Simulation summary

| formula | system | method | remark | E_B(C 1s) (adsorbate-free surface E_vac = 0, calibrated to one experimental line) [eV] |
|---|---|---|---|---|
| amorphous SiO2 surface with OSiMe3 and OH densities of 2.1 and 2.1 nm⁻², respectively | C atom (in C3H6O; bonded to O and 2 C, and to C of the surface) of reacted acetone (turned into C4H9O (with CH3 from the slab, on Si)), adsorbed at an areal density of 0.69/nm² | r2SCAN ΔSCF on r2SCAN+rVV10 geometries | its lab check passed, but had no case like this; one small patch, and a learned potential made the glass; the surface is metastable, as it has a lower form; other products may be lower | 291.43 |